lanthanum yttrium oxide (space group No. 156) | PBEsol | calculated minimum direct band gap 3.936 eV
MnNb (space group No. 166), +3% shear strain between [1-100] and [0001] | LDA | DOS near EF (about ±0.2 eV) 0.948 states/eV per atom | mean magnitude of the group velocity on the Fermi surface 4.730 10⁵ m/s | E(ε) − E(0) 0.609 meV per atom | shear stress τ 0.468 GPa
Au2MnNi2Sr (space group No. 62) | PBE | V/N 19.1 Å3/atom
MgPt2 (space group No. 227), on the lattice of NaPt2 | PBE (remark: doubtful) | DOS near EF (about ±0.2 eV) 0.709 states/eV per atom
ordered Sn0.125Si0.375Ge0.5 (space group No. 121) | r2SCAN | lowest ω_opt(Γ) (< 0 if imaginary) 87.41 cm⁻¹
Ag2CuSn (space group No. 11), +4.5% biaxial strain in the (100) plane | LDA | V/N 16.7 Å3/atom
Pt2Te2SeS (space group Pm) | PET-MAD-S 1.6 (machine-learned potential) | Hill shear modulus 23.31 GPa | VRH Young's modulus 58.38 GPa | ν (Hill average) 0.253 | longitudinal sound speed in the polycrystalline material 2.809 km/s | speed of sound (shear waves, polycrystal) 1.616 km/s | θD from elastic constants 186.7 K
HfSnO4 (space group P-4m2) | PBE (remark: doubtful: it includes the strain energy of another functional's geometry) | enthalpy of formation -2.43 eV per atom